cubic lutetium dodecaboride (LuB12) [Fm-3m], (110)-oriented surface | r²SCAN | workfunction: 3.72 eV [observed: LuB12 (phase not stated): work function = 4.3 eV (compact sample, effective value at 1900 K, thermionic emission)]
hexagonal IrCo5 [P-62m], (10-10)-oriented surface | r²SCAN | workfunction: 4.46 eV
triclinic K2GeH2 [P-1], (1-10)-oriented surface | r²SCAN | workfunction: 2.26 eV
orthorhombic YGe3 [Cmcm], (021)-oriented surface | r²SCAN+rVV10 | workfunction: 4.56 eV